| formula | symmetry | case | theory | remark | net μ_spin per cell [μ_B] | largest on-site spin moment [μ_B] |
|---|---|---|---|---|---|---|
| AlGaIn2P4 | Pmm2 | neutral aluminum vacancy, 32 atoms/cell | GGA-PBE | doubtful: the moment doesn't fit the electron count, so bands are partly filled on this k-mesh | 1.889 | 0.154 |
| ZnMgO2 | P3m1 | neutral magnesium vacancy (site 3 of 4), 48 atoms/cell | LDA | doubtful: the moment doesn't fit the electron count, so bands are partly filled on this k-mesh | 1.673 | 0.334 |
| 2H-silicon carbide | P63mc | arsenic substitutional on carbon, site fraction 1/24 | PBE0 | doubtful | 0.000 | 0.000 |
| zincblende gallium(III) phosphide | F-43m | neutral gallium vacancy, 32 atoms/cell | GGA-PBEsol | doubtful: the moment doesn't fit the electron count, so bands are partly filled on this k-mesh | 1.889 | 0.166 |
| γ-nickel(II) orthosilicate | - | antimony substitutional on silicon, site fraction 1/4 | LDA | doubtful: the moment doesn't fit the electron count, so bands are partly filled on this k-mesh | 15.12 | 1.487 |
| Sr2MgB2S6 | C2/m | N substituting for S (3-fold site), 1 in 18 | r2SCAN+D3(BJ)-ATM | - | 1 | 0.374 |
| YSc2N3 | C2/m | neutral Sc vacancy (site 1 of 3), 24-atom cell | GGA-PBE | doubtful: the moment doesn't fit the electron count, so bands are partly filled on this k-mesh | 2.106 | 0.265 |
| Hf2GeSiO8 | I-4 | Bi substituting for Hf (site 2 of 2), 1 in 4 | LDA+U | doubtful | 0.002 | 0.000 |
| Al5P2As2Sb | Imm2 | Ge substituting for P (site 1 of 2), 1 in 6 | GGA-PBEsol | doubtful | 0.435 | 0.048 |
| Zn4CdS4Se | Imm2 | neutral zinc vacancy (site 2 of 4), 30 atoms/cell | r²SCAN | doubtful: the moment doesn't fit the electron count, so bands are partly filled on this k-mesh | 1.784 | 0.179 |
| Al5P4As | R3m | germanium substitutional on aluminum (site 2 of 5), with 6.67% germanium | revTPSS | doubtful | 0.250 | 0.038 |
| GaInScN3 | P3m1 | zinc substitutional on gallium, site fraction 1/4 | GGA-PBE | doubtful | 0.277 | 0.040 |